{"compound": "CaSnB2O6", "space_group": "R-3, #148", "measured": "density = 4.2 g/cm³ (nordenskiöldine, dolomite type, natural mineral)", "method": "HSE", "calculated Eg^dir [eV]": 6.29, "calculated band-gap energy (incl. SOC) [eV]": 5.91, "theoretical density [g/cm3]": 4.16, "decomposition energy ΔEd (compound minus competing phases) [meV per atom]": -13}
{"compound": "BiGaO3", "space_group": "Pcca", "method": "a model fitted to full electron-phonon transport (PBEsol, on bands fitted to HSE06's)", "maximum n-type power factor (direction-averaged, from a model fitted to full matrix elements) [μW/(cm K²)]": 2.6}
{"compound": "sodium zinc orthosilicate (Na2ZnSiO4)", "space_group": "Pc, #7", "method": "DD-r2SCANH with spin-orbit coupling", "excess of the smallest direct bandgap over the fundamental bandgap at the DD-r2SCANH level [eV]": 0.22}
{"compound": "Mn2FeAl3", "space_group": "C2/m", "system": "no spin", "method": "r²SCAN", "volume [Å3/atom]": 12}
{"compound": "Y7In3N2", "space_group": "Cmmm", "method": "GGA-PBEsol", "volume [Å3/atom]": 22}
{"compound": "Ti2CaN3", "space_group": "Immm, #71", "method": "r²SCAN", "volume [Å3/atom]": 12}
{"compound": "Ga2Mg2SrN4(120) slab", "space_group": "P4/m, #83", "method": "r²SCAN", "surface energy γ [J/m^2]": 1.2}
{"compound": "chalcopyrite silver aluminum ditelluride", "measured": "band gap = 2.27 eV (chalcopyrite, 300 K)", "method": "DD-RSH-CAM with spin-orbit coupling", "calculated E_gap [eV]": 2.2}
{"compound": "MgZn2-type Ru2Tm", "method": "anisotropic Eliashberg theory in r2SCAN", "superconducting transition temperature from anisotropic Eliashberg theory with the r2SCAN functional [K]": 8.7}
{"compound": "BiZn2O6As", "space_group": "Pnma, #62", "method": "r²SCAN", "ε∞ (r2SCAN)": 4.05}
{"compound": "V5Mg8O16", "space_group": "C2/m, #12", "system": "gap: HSE06, wavelength: 248, period: 100, width: 30, height: 150", "method": "Meep, on r2SCAN with the gap of HSE06", "wire grid polarizer contrast ratio at 248 nm [dB]": 6.8, "TM transmittance of the wire-grid polarizer at 248 nm [%]": 74}
{"compound": "Ge5Te6(0001) slab", "space_group": "R-3m, #166", "method": "GGA-PBEsol", "surface energy γ [J/m^2]": 0.1}
{"compound": "Bi4SeS2", "space_group": "R-3m", "system": "gap: HSE06, wavelength: 193, period: 100, width: 30, height: 150", "method": "Meep, on r2SCAN", "wire grid polarizer contrast ratio at 193 nm [dB]": 4.9, "TM transmittance of the wire-grid polarizer at 193 nm [%]": 20}
{"compound": "CrNi2Se4", "space_group": "C2/m, #12", "method": "r²SCAN", "volume [Å3/atom]": 18}
{"compound": "InCuMg4", "space_group": "I422, #97", "method": "r²SCAN", "signed spin polarisation of the current (majority +, minority −) [%]": 0.00, "ħω_p (minimum over directions) [eV]": 6.12, "ħω_p (largest principal component) [eV]": 6.56, "ρλ figure of merit [10⁻¹⁶ Ω m²]": 11.3, "resistivity times electron mean free path along the axis where the product is smallest [10⁻¹⁶ Ω m²]": 10.7, "worst-axis ρλ product [10⁻¹⁶ Ω m²]": 12.8}
{"compound": "Ga2Ta3Hf", "space_group": "Fmm2, #42", "method": "the bands' velocities (r2SCAN, with PBEsol's spin-orbit correction)", "ωp (r2SCAN + SOC correction, if any) [eV]": 3.57}
{"compound": "Ga2MgSiN4", "space_group": "I-42m, #121", "method": "HSE", "calculated Eg^dir [eV]": 4.38, "calculated band-gap energy (incl. SOC) [eV]": 4.20, "theoretical density [g/cm3]": 4.71, "decomposition energy ΔEd (compound minus competing phases) [meV per atom]": 30}
{"compound": "Co4Fe3Ge2", "space_group": "P-3m1, #164", "method": "r²SCAN", "rigidity modulus [GPa]": 93, "Young modulus [GPa]": 238}
{"compound": "Cu2MgSiSe2S2", "space_group": "C2", "method": "r2SCANh", "calculated Eg^dir [eV]": 2.53, "calculated band-gap energy (incl. SOC) [eV]": 2.50, "theoretical density [g/cm3]": 4.12, "decomposition energy ΔEd (compound minus competing phases) [meV per atom]": 15}
{"compound": "calcium hafnium oxide (CaHfO3)", "space_group": "R3c, #161", "method": "Boltzmann equation in r2SCAN", "proportion of κL due to wave-like phonon tunnelling at 600 K (Boltzmann equation, r2SCAN) [%]": 13.19, "ratio of maximum to minimum directional lattice thermal conductivity at 600 K from the Boltzmann transport equation with the r2SCAN functional": 1.01, "600 K lattice thermal conductivity (LTC) in the lowest-κ direction from r2SCAN Boltzmann transport calculations [W/(m·K)]": 4.11, "mean relative phonon linewidth at 600 K (BTE, r2SCAN) [%]": 4.50, "r2SCAN direction-averaged lattice thermal conductivity κL at 600 K [W/(m·K)]": 4.14}
{"compound": "Ta2Ba4O9(10-11) slab", "space_group": "P321, #150", "method": "r²SCAN", "surface energy γ [J/m^2]": 0.7}
{"compound": "Cu4YP3", "space_group": "P4/nmm, #129", "method": "r2SCAN, from the Fermi surface", "average Drude plasma frequency [eV]": 2.95}
{"compound": "Zr5Mg2O12(112) slab", "space_group": "P-1, #2", "method": "r2SCAN+rVV10", "surface energy γ [J/m^2]": 1.1}
{"compound": "bixbyite scandium sesquioxide", "measured": "electronic permittivity = 4 (square of refractive index)", "method": "r2SCAN with independent particles and HSE06's gap", "Abbe's number": 41.1, "variation of the optical absorption onset with polarisation [eV]": 0.00, "independent-particle electronic dielectric constant": 3.91, "photovoltaic efficiency limit for an absorber thickness of 500 nm [%]": 0.0, "α(589 nm) [per μm]": 0.00}